Simulation summary

formula, case, theory, remark, "net GPC (Pt, 200 °C) [atoms/nm²]", "net GPC (Pt, 300 °C) [atoms/nm²]", "net GPC (Pt, 400 °C) [atoms/nm²]"
"plasma-free ALD of Pt onto Pt(111) from (η5-CH3C5H4)Pt(CH3)3 and O3, dosed in that order", "doses: 10 Pa for 2 s then 100 Pa for 10 s, with 5 s purges", a mean-field microkinetic model on optB88-vdW//rev-vdW-DF2 (worse than guessing on published processes), "this model missed its lab check; depends on steps whose barriers are unknown; the model has no sink for the precursor's carbon, so any that stays limits growth; saturation is unsure, as dense layers rebuild the surface; self-limited growth", 2.3, 3.9, 3.4